Simulation summary

formula	symmetry	theory	calculated density [g/cc]	E_hull (compound itself excluded from the hull) [meV per atom]	cohesive energy of the solid [eV per atom]	lab value
PbS	Pnma, no. 62	r2SCAN+rVV10	7.58	14	3.75	PbS (Fm-3m): density = 7.57 g/cm³ (295.55 K, synthetic), cohesive energy = 570 kJ/mol, or 2.95 eV per atom (heats of formation)